Computed values

orthorhombic Zn<sub>2</sub>ZrGe<sub>2</sub> (001) surface [Cmcm, no. 63], 3.8 Å film
functional: HISS
calculated band gap: 0.00 eV

tetragonal Zr<sub>2</sub>RuZn (110) surface [P4/mmm, no. 123], 11.5 Å film
functional: HSE06
calculated band gap: 0.00 eV